Computed values

Formula	Functional	Result
cubic CsF (100)/cubic SnF3 (110) heterojunction, lattice match 3	r2SCAN+rVV10 with HSE06 band edges	valence band offset ΔEv (positive if lower in SnF3) -0.900 eV; conduction band offset ΔEc (positive if lower in SnF3) 2.48 eV
trigonal Li2ZrF6 (20-21)/orthorhombic GeAsSe (001) heterojunction	r2SCAN+rVV10 with HSE06 band edges	valence band offset ΔEv (positive if lower in GeAsSe) -5.67 eV; conduction band offset ΔEc (positive if lower in GeAsSe) 1.04 eV